DFT results

Compound, Space group, Case, Theory, Result, lab value
ordered Ge0.5Si0.5O2, P-42_1m, -, PBEsol, lattice constant a 4.305 Å; lattice constant c 5.581 Å; density 5.289 g/cm³; mean distance to the nearest neighbour 1.795 Å; shortest distance between two atoms 1.779 Å, -
ordered WS0.75Se1.25, P3m1, -, r2SCAN+D3(BJ), lattice constant a 3.248 Å; lattice constant c 25.66 Å, -
BaIr2P2, I4/mmm, "As_P center, 25% As", PBEsol, lattice constant a 3.965 Å; lattice constant c 12.61 Å; mean distance from the doped site to its 4 nearest neighbours 2.496 Å; change in volume per atom 2.018 %, -
Sc2Te3, R-3m, -, PBE+D3(BJ), lattice constant a 4.063 Å; lattice constant c 29.84 Å; density 5.519 g/cm³; mean distance to the nearest neighbour 2.859 Å; mean spacing of the layers 9.947 Å, Sc2Te3 (phase not stated): density 5.29 g/cm³
ScGaAl6N8, C2/m, "C substituting for N (next to 4 Al and 2 Ga), 4.17% C", PBEsol, lattice constant a 9.246 Å; lattice constant b 4.177 Å; lattice constant c 8.253 Å; mean distance from the doped site to its 6 nearest neighbours 2.061 Å; change in volume per atom 0.594 %, -
ZrSSe, -, isolated sheet, r2SCAN, lattice constant a 3.750 Å; height between the outermost atoms 2.994 Å, -
ordered In0.75Ga0.25Se0.75S0.25, P3m1, -, PBE+D3(BJ), lattice constant a 3.924 Å; lattice constant c 16.45 Å, -
NaFe4Sb12, Im-3, "Ni substituting for Fe, 25% Ni", PBEsol, lattice constant a 9.064 Å; mean distance from the doped site to its 6 nearest neighbours 2.560 Å; change in volume per atom -0.334 %, -